{"formula": "tetragonal AuRbS2", "sg": "P4/mbm", "xc": "PBEsol+D3(BJ)", "E_f [eV atom⁻¹]": -0.67}
{"formula": "monoclinic Ca2Pb2IBr7", "sg": "Cm", "xc": "rVV10", "E_f [eV atom⁻¹]": -1.72}
{"formula": "orthorhombic CuBa2", "sg": "Amm2", "xc": "GGA-PBEsol", "E_f [eV atom⁻¹]": 0.11}
{"formula": "rhombohedral AlGaZn3S6", "sg": "R3m", "xc": "r2SCAN+D3(BJ)", "E_f [eV atom⁻¹]": -0.99}
{"formula": "NbMoSi2", "sg": "Imm2", "xc": "GGA-PBEsol", "E_f [eV atom⁻¹]": -0.31}
{"formula": "tetragonal Al3CoCr2", "sg": "P4/mmm", "xc": "GGA-PBEsol", "remark": "not the ground state", "E_f [eV atom⁻¹]": -0.15}
{"formula": "orthorhombic Zn2Cd3Se2S2Te", "sg": "Imm2", "xc": "optB88-vdW", "remark": "doubtful: it includes the strain energy of another functional's geometry", "E_f [eV atom⁻¹]": -0.64}
{"formula": "orthorhombic AlGa3N2P2", "sg": "Cmm2", "xc": "HSE", "E_f [eV atom⁻¹]": -0.40}
{"formula": "hexagonal Be3MgO4", "sg": "P6_3mc", "xc": "r²SCAN", "E_f [eV atom⁻¹]": -2.92}
{"formula": "hexagonal Ca3SeC3", "sg": "P-6m2", "xc": "vdW-DF3-opt2", "E_f [eV atom⁻¹]": -0.69}
{"formula": "cubic BaCuF3", "sg": "Pm-3m", "xc": "GGA-PBEsol", "E_f [eV atom⁻¹]": -2.53}
{"formula": "tetragonal SnGa2CdAs4", "sg": "I-42m", "xc": "MACE-MPA-0 (machine-learned potential)", "E_f [eV atom⁻¹]": -0.23}
{"formula": "triclinic AuAgRbKCs2P2", "sg": "P1", "xc": "GGA-PBEsol", "E_f [eV atom⁻¹]": -0.39}
{"formula": "Ta4NbWC3", "sg": "P3m1", "xc": "r2SCAN+SOC", "E_f [eV atom⁻¹]": -0.61}
{"formula": "rhombohedral ZrTeH2", "sg": "R-3m", "xc": "r2SCAN+rVV10", "E_f [eV atom⁻¹]": -0.71}
{"formula": "Ni2Si3", "sg": "P63/mmc", "xc": "GGA-PBEsol", "E_f [eV atom⁻¹]": -0.49}
{"formula": "trigonal Zr2CN4", "sg": "P-3m1", "xc": "r²SCAN", "E_f [eV atom⁻¹]": -1.30}
{"formula": "triclinic RuSn4P4", "sg": "P1", "xc": "PET-MAD-S 1.6 (machine-learned potential)", "E_f [eV atom⁻¹]": -0.23}
{"formula": "monoclinic ordered SnS0.75Te0.25", "sg": "C2/m", "xc": "GGA-PBEsol", "E_f [eV atom⁻¹]": -0.40}
{"formula": "tetragonal AuPt2Hf3", "sg": "P4/mmm", "xc": "r²SCAN", "E_f [eV atom⁻¹]": -0.83}
{"formula": "tetragonal AlIrPt2Co2", "sg": "P4mm", "xc": "optB86b-vdW", "remark": "doubtful: it includes the strain energy of another functional's geometry", "E_f [eV atom⁻¹]": -0.20}
{"formula": "orthorhombic Li4K2AsSb", "sg": "Pmm2", "xc": "r2SCAN+SOC", "E_f [eV atom⁻¹]": -0.70}
{"formula": "rhombohedral Pb2Cd2SeTe3", "sg": "R3m", "xc": "SCAN", "remark": "doubtful: it includes the strain energy of another functional's geometry", "E_f [eV atom⁻¹]": -0.36}
{"formula": "MgLaPd2Al", "sg": "I-4m2", "xc": "GGA-PBEsol", "E_f [eV atom⁻¹]": -0.70}
{"formula": "cubic ThBaF6", "sg": "Fm-3m", "xc": "r2SCAN+D3(BJ)", "E_f [eV atom⁻¹]": -4.23}
{"formula": "Nb4InGaC2", "sg": "P-6m2", "xc": "GGA-PBEsol", "E_f [eV atom⁻¹]": -0.57}
{"formula": "tetragonal Al2ZrSi", "sg": "I4/mmm", "xc": "HSE", "remark": "doubtful: it includes the strain energy of another functional's geometry", "E_f [eV atom⁻¹]": -0.51}
{"formula": "NaSbSe2", "sg": "R3m", "xc": "PET-OMAD-S (machine-learned potential)", "E_f [eV atom⁻¹]": -0.60}
{"formula": "cubic MnSTe", "sg": "F-43m", "xc": "GGA-PBEsol", "E_f [eV atom⁻¹]": -0.57}
{"formula": "Pt3Ag2Cu", "sg": "P-3m1", "xc": "OFR2", "E_f [eV atom⁻¹]": -0.10}
{"formula": "monoclinic NbWAs2P2", "sg": "Cm", "xc": "DFT-LDA", "remark": "doubtful: it includes the strain energy of another functional's geometry", "E_f [eV atom⁻¹]": -0.46}
{"formula": "orthorhombic In2Cu3Au", "sg": "Amm2", "xc": "DFT-LDA", "remark": "doubtful: it includes the strain energy of another functional's geometry", "E_f [eV atom⁻¹]": -0.02}